Relaxed structures from a DFT study of these cases:
- cleavage on the (11-20) plane of Hf (P63/mmc)
- the (11-20) surface of Hf (P63/mmc); cut between atomic planes 1.60 Å apart

They can include metastable forms, forms that only their symmetry keeps from distorting, and reference structures, such as a clean host or a free molecule. Many lattices were held, and may come from another functional. Learned potentials proposed many of the starting structures, and made any amorphous part.

A slab (20 Hf atoms), relaxed in r2SCAN with the first 6 atoms held:
20
Lattice="5.0369 0 0 0 5.5323 0 0 0 28.5" pbc="T T F"
Hf 1.259 1.844 12.638
Hf 3.778 3.688 12.638
Hf 3.778 0.922 14.235
Hf 1.259 4.61 14.235
Hf 1.259 1.844 15.832
Hf 3.778 3.688 15.832
Hf 3.778 3.827 6.495
Hf 3.778 0.879 7.924
Hf 1.259 4.546 7.912
Hf 1.259 1.838 9.442
Hf 3.778 3.695 9.414
Hf 3.778 0.928 11.044
Hf 1.259 4.588 11.029
Hf 3.778 0.944 17.442
Hf 1.259 4.604 17.427
Hf 3.778 3.695 19.029
Hf 1.259 1.837 19.056
Hf 1.259 4.653 20.546
Hf 3.778 0.986 20.558
Hf 1.259 1.705 21.975

A slab (20 Hf atoms), relaxed in r2SCAN with the first 4 atoms held:
20
Lattice="5.0369 0 0 0 5.5323 0 0 0 26.9" pbc="T T F"
Hf 1.259 1.844 12.638
Hf 3.778 3.689 12.638
Hf 3.778 0.922 14.235
Hf 1.259 4.611 14.235
Hf 1.259 1.708 6.398
Hf 3.778 3.825 6.398
Hf 3.778 0.881 7.883
Hf 1.259 4.652 7.883
Hf 1.259 1.841 9.447
Hf 3.778 3.692 9.447
Hf 3.778 0.923 11.036
Hf 1.259 4.61 11.036
Hf 1.259 1.844 15.837
Hf 3.778 3.689 15.837
Hf 3.778 0.926 17.426
Hf 1.259 4.607 17.426
Hf 1.259 1.885 18.99
Hf 3.778 3.648 18.99
Hf 3.778 1.058 20.475
Hf 1.259 4.475 20.475
